| Formula | Functional | Remark | Result |
|---|---|---|---|
| orthorhombic Ir3Si4 (100)/orthorhombic calcium zirconate (010) interface | r2SCAN+rVV10 | this method failed a lab check: work of separation | work of separation 1.85 J/m² |
| cubic cadmium telluride (110)/trigonal hafnium disulfide (0001) interface | r2SCAN+rVV10 | - | work of separation 0.190 J/m²; shortest distance across 3.58 Å; interface dipole -0.0707 eV |